First-principles data

GFN1-xTB (tight binding) predicts that Al3PAs2 (space group Cm, no. 8) has a Hill-averaged shear modulus GH of 31.74 GPa, a VRH Young's modulus of 82.46 GPa, a frequency of the highest optical mode at Γ in the computed cell of 404.4 cm⁻¹, an energy relative to the Imm2 ordering of 0.641 meV/atom, a Poisson's ratio (Hill) of 0.299 and an empirically estimated Vickers hardness of 4.793 GPa. DFT (r2SCAN) gives Ta2Br (space group C2/m, no. 12) (on the lattice of Ta2Cl) an electronic DOS in a window of about ±0.2 eV centered on the Fermi energy of 0.632 states/eV per atom and an average Fermi velocity of 4.334 10⁵ m/s. DFT (PBEsol) gives Au4Co5Sn3 (space group P3m1) a total magnetic moment per atom of 0.44 μB/atom. PBE+D3(BJ) gives NbMoS3Se (space group P3m1, no. 156) a volume of 18.5 Å^3/atom. In the lab, unstrained NbTe2 (phase not stated) shows a band gap of 0 eV (metallic, no gap). DFT (r2SCAN) predicts that 1T-NbTe2 (space group P-3m1, no. 164) (+3.38% shear strain between [1-100] and [0001]) has a theoretical electronic band gap of 0.00 eV. SevenNet-l3i5 (machine-learned potential) gives Mg6TeSO12 (space group R-3, no. 148) a volume of 10.7 Å^3/atom. PET-MAD-S 1.6 (machine-learned potential) gives LaSrBi (space group Imm2, no. 44) a ΔEf of -0.84 eV per atom. DFT (PBE) predicts that Pt5CdAs (space group P4/mmm, no. 123) has an electronic DOS in a window of about ±0.2 eV centered on the Fermi energy of 0.444 states/eV per atom. DFT (PBEsol) predicts that ZrGeO4 (space group I41/a) (+1.5% uniaxial strain along [001]) (remark: doubtful) has a harmonic mean of the directional hole effective masses of 1.450 m_e. optB88-vdW predicts that IrSi2 (space group Fm-3m, no. 225) (+2.4% uniaxial strain along [001], other dimensions held) (remark: without LO-TO splitting) has a maximum zone-center phonon frequency (no LO-TO splitting) of 285 cm⁻¹. MACE-MPA-0 (machine-learned potential) predicts that Zn7SSe6 (space group Imm2, no. 44) has a volume of 23.2 Å^3/atom. DFT (r2SCAN) predicts that ScNbC2 (space group R-3m, no. 166) has an electronic DOS in a window of about ±0.2 eV centered on the Fermi energy of 0.138 states/eV per atom. DFT (PBEsol) predicts that a 2D form of Pb2SSe (+2% uniaxial strain along a shortest lattice vector) has an in-plane lateral strain of -1.211 %. LDA (VWN) gives AuVO2 (space group R-3m, no. 166) (no spin) an electronic DOS in a window of about ±0.4 eV centered on the Fermi energy of 0.684 states/eV per atom. DFT (PBEsol) predicts that KLaGeO4 (space group P4/nmm, no. 129) has a harmonic mean of the directional hole effective masses of 1.906 m_e. HSE06@PBE predicts that Sn2LaNbO6 (space group Fm-3m, no. 225) has a theoretical Eg^dir of 2.395 eV.